First-principles data

Cu-Be compound CuBe (Pm-3m), under (110)[001] shear, all other stress components relaxed; DFT (r2SCAN); shear modulus (at small strain) 140 GPa
the reaction Cu(acac)2* → Cu(CH3C(O)CHC(CH2)O)(acac)* + H* on Al/Cu-terminated η2-CuAl(001) (axes b < c < a), acac: acetylacetonate; harmonic transition-state theory on optB88-vdW//rev-vdW-DF2 (remark: the same calculation in rev-vdW-DF2 missed its lab check on barriers; it probably has a faster way to split); log10 of the forward rate constant in s⁻¹ (200 °C) 5.9; log10 of the forward rate constant in s⁻¹ (300 °C) 6.8; log10 of the forward rate constant in s⁻¹ (400 °C) 7.5; log10 of the backward rate constant in s⁻¹ (300 °C, per site at unit coverages) 0.2; log10 of the reaction probability per collision from the gas (300 °C) 0.0